Simulation summary

- Ba6Sc3AlO12 (space group Amm2): r2SCAN meta-GGA volume per atom 16.3 Å³/atom
- intermetallic Li2BaSrBi2 (space group C2/m, #12): HSE06 hybrid DFT volume per atom 31.3 Å³/atom
- Cs2NH5 (space group Cm, #8): B3PW91 volume per atom 21.8 Å³/atom
- Gd2Co2B3C (space group P1, #1): PET-OMat-S (machine-learned potential) volume per atom 13.5 Å³/atom